First-principles data

## ordered Na₀.₅Li₀.₅FeF₃ [Amm2, orthorhombic], +1% uniaxial strain along [100]
PBEsol+U results
largest spin moment on one atom: 3.755 μB

## Cs2MnF6 [Fm-3m], on the lattice of Rb2MnF6
PBE0 results
largest spin moment on one atom: 2.861 μB

## FeOF [Pmn21], -3.6% biaxial strain in the (001) plane
r2SCAN results
largest spin moment on one atom: 3.959 μB
mean in-plane stress, positive in tension: -6.975 GPa
experiment: unstrained FeOF (tetragonal, P42/mnm): ordered moment 4.8 μB (for Fe, neutron diffraction)

## ordered Na₀.₅Li₀.₅CrF₄ [Immm, orthorhombic], +2.4% biaxial strain in the (100) plane, other dimensions held
PBEsol results
largest spin moment on one atom: 2.330 μB
energy relative to the unstrained cell: 4.250 meV/atom
mean in-plane stress, positive in tension: 2.244 GPa